Relaxed structures from a DFT study of these cases:
- a (111) superlattice of rock-salt MgO and ZnO; 3 and 1 cation planes in turn, stress-free
- wurtzite ZnO; stress-free

They can include metastable forms, forms that only their symmetry keeps from distorting, and reference structures, such as a clean host or a free molecule. Many lattices were held, and may come from another functional. Learned potentials proposed many of the starting structures, and made any amorphous part.

A crystal, started in the rock salt structure (Mg3ZnO4), relaxed in PBEsol with the lattice free:
{"group": "R-3m", "cell": {"a": 2.991, "c": 29.209}, "sites": [["Mg", "3b", 0, 0, 0.5], ["Mg", "6c", 0, 0, 0.2498], ["O", "6c", 0, 0, 0.1251], ["O", "6c", 0, 0, 0.3763], ["Zn", "3a", 0, 0, 0]]}

A crystal, started in the rock salt structure (Mg3ZnO4), relaxed in r2SCAN+rVV10 with the lattice free:
{"group": "R-3m", "cell": {"a": 2.975, "c": 29.106}, "sites": [["Mg", "3b", 0, 0, 0.5], ["Mg", "6c", 0, 0, 0.2496], ["O", "6c", 0, 0, 0.1252], ["O", "6c", 0, 0, 0.3765], ["Zn", "3a", 0, 0, 0]]}

A crystal, started in the rock salt structure (Mg3ZnO4), relaxed in LDA with the lattice free:
{"group": "R-3m", "cell": {"a": 2.956, "c": 28.863}, "sites": [["Mg", "3b", 0, 0, 0.5], ["Mg", "6c", 0, 0, 0.2498], ["O", "6c", 0, 0, 0.1251], ["O", "6c", 0, 0, 0.3762], ["Zn", "3a", 0, 0, 0]]}
